[DFT-r2SCAN] C15 Co₂Hf, without spin polarization: density of states N(E) averaged over approximately EF ± 0.2 eV = 1.379 states/eV per atom